With r²SCAN+rVV10, we obtain for the (100) surface of NbOI2 (C2) (ending in I over I and Nb2O2) a γ_surf of 0.14 J m⁻².
Calculations on the (010) surface of CaV2O4 (P21/c) (ending in O over O and Ca) with r²SCAN+U yield a γ_surf of 1.56 J m⁻².
With r2SCAN meta-GGA, we obtain for orthorhombic HoNiO3(100) surface (terminated by 2 O over Ho) a γ_surf of 1.58 J m⁻².
Calculations on chalcopyrite MgSiAs2(001) surface (terminated by half a layer of As over MgSi) with r2SCAN meta-GGA yield a γ_surf of 1.00 J m⁻².
With r2SCAN meta-GGA, we obtain for zinc blende InN(100) surface (terminated by half a layer of In over N) a γ_surf of 2.35 J m⁻².
Calculations on LaAu3F12(10-11) surface (R-3c) (terminated by F over F and F) with r2SCAN meta-GGA yield a γ_surf of 0.35 J m⁻².
With r2SCAN meta-GGA, we obtain for YCo2Ge2(101) surface (I4/mmm) (terminated by half a layer of Y over Co) a γ_surf of 1.81 J m⁻².
Calculations on CaSi2B2O8(100) surface (P-1) (terminated by O over SiO) with r2SCAN meta-GGA yield a γ_surf of 0.74 J m⁻².
Calculations on the (001) surface of TaNb5Sb2 (P-4m2) (ending in half a plane of Nb over Nb2Sb) with r2SCAN meta-GGA yield a γ_surf of 2.16 J m⁻².
Calculations on the (100) surface of Zn4B6O12Te (I-43m) (ending in half a plane of B over 2 Zn) with r2SCAN meta-GGA yield a γ_surf of 1.44 J m⁻².
With r2SCAN meta-GGA, we obtain for the (001) surface of Y2Co2Cu (Immm) (ending in Y over Co2Cu) a γ_surf of 1.15 J m⁻².
With r2SCAN meta-GGA, we obtain for the (100) surface of Hf2Ti2C3 (C2/m) (ending in half a plane of C over Hf) a γ_surf of 2.98 J m⁻².
Calculations on Ti3P-type La3Ge(100) surface (P42/n) (terminated by La over Ge) with r2SCAN meta-GGA yield a γ_surf of 0.83 J m⁻².
Calculations on the (101) surface of CrNbS5 (P21/m) (ending in S over S, S and S) with r²SCAN+rVV10 yield a γ_surf of 0.36 J m⁻².
Calculations on CaNiSiN(100) surface (P4/nmm) (terminated by CaNiSiN over CaNiSiN) with r2SCAN meta-GGA yield a γ_surf of 1.55 J m⁻².
With r2SCAN meta-GGA, we obtain for Tb3InS6(100) surface (Pnnm) (terminated by S over half a layer of Tb, TbS and 2 S) a γ_surf of 0.58 J m⁻².